Calculated properties

| Compound | Space group | Case | Theory | Remark | Specific surface energy [J m-2] | experimental value |
|---|---|---|---|---|---|---|
| wulfenite (PbMoO4) | I41/a | (001) surface, 6.0 Å film | PBEsol | - | 0.24 | - |
| hcp Ru | P63/mmc | (11-20) surface, 4.1 Å film | PET-MAD-S 1.6 (machine-learned potential) | - | 3.33 | - |
| rutile-type SiO2(1 1 0) surface | - | 8.9 Å thick film | LDA | doubtful: it includes the strain energy of another functional's geometry | 1.71 | SiO2 (amorphous, fused silica): mean surface energy 0.3 J/m² (approximate, solid-vapour) |
| hcp Cu | P63/mmc | (10-10) surface, 6.6 Å film | WC | doubtful: it includes the strain energy of another functional's geometry | 1.67 | Cu (Fm-3m): mean surface energy 1.725 J/m² (crystal-vapour) |
| Sc3Al2N5 | C2/m | (110) surface, 11.6 Å film | SevenNet-0+D3(BJ) (machine-learned potential) | - | 2.82 | - |
| rock-salt RbBr | Fm-3m | (001) surface, 13.6 Å film | LDA (VWN) | doubtful: it includes the strain energy of another functional's geometry | 0.15 | - |
| CoNiCu(11-20) surface | P3m1 | 6.2 Å thick film | PBEsol | - | 2.49 | - |
| Co2NiSi6(1 0 0) surface | Immm | 7.6 Å thick film | vdW-DF-cx | doubtful: it includes the strain energy of another functional's geometry | 2.02 | - |